Compound	Case	Theory	Remark	Onset of the O K-edge absorption (where the cross-section reaches 0.25 Mb) [eV]	Centroid of the O K-edge absorption (over 528 to 548 eV) [eV]	Peak energy of the O K-edge absorption (1st of 3 peaks) [eV]	Peak energy of the O K-edge absorption (2nd of 3 peaks) [eV]	Peak energy of the O K-edge absorption (3rd of 3 peaks) [eV]
low-density amorphous structure of InGaZnO4 at 4.75 grams per cubic centimetre	O atom (neighbours Zn at 2.08 Å (which has 4 O), In at 2.18 Å (6 O), In at 2.19 Å (5 O), In at 2.27 Å (5 O)), melt-quench model no. 3, without defects, 1 eV smearing, energy calibration from the experimental ZnO peak position	r2SCAN with half a core hole	such values missed their lab check; a learned potential made the glass	531.59	538.20	533.6	537.4	539.2